DFT results

Within PET-MAD-S 1.6 (machine-learned potential), SiSn (space group Pmma) (-1.5% biaxial strain in the (001) plane) is found to have a minimum optical phonon frequency ω_min at the Γ point (imaginary modes negative) of 75.62 1/cm.

CaH2 (space group Fm-3m) was studied in PBEsol, where its minimum optical phonon frequency ω_min at the Γ point (imaginary modes negative) equals 695.4 1/cm.

Within PBEsol, Ga2PSb (space group P-4m2) (ε_biax = +0.5% in the (001) plane) is found to have a minimum optical phonon frequency ω_min at the Γ point (imaginary modes negative) of 66.31 1/cm.

Within PET-OMat-S (machine-learned potential), WRu2N3 (space group P-6m2) is found to have a minimum optical phonon frequency ω_min at the Γ point (imaginary modes negative) of -159.7 1/cm.

TaNbSb2 (space group Imm2) was studied in LDA, where its minimum optical phonon frequency ω_min at the Γ point (imaginary modes negative) equals 107.5 1/cm.

LiMgAuSn (space group F-43m) (on the lattice of LiMgPdSn) was studied in PBEsol, where its minimum optical phonon frequency ω_min at the Γ point (imaginary modes negative) equals 129.2 1/cm.

Within PBEsol, a sheet of ZrPtS2Se2 (both in-plane lattice constants changed by -0.75%) is found to have a minimum optical phonon frequency ω_min at the Γ point (imaginary modes negative) of 80.45 1/cm.

Within PBEsol, LiC (space group Immm) is found to have a minimum optical phonon frequency ω_min at the Γ point (imaginary modes negative) of 290.9 1/cm.